| Compound | Symmetry | Theory | Remark | Enthalpy of formation [eV per atom] |
|---|---|---|---|---|
| As4MgS8 | P-1, no. 2 | r2SCAN+D3(BJ) | - | -0.25 |
| MnSn3Sr | Pm-3m, no. 221 | GGA-PBEsol | not the ground state | -0.14 |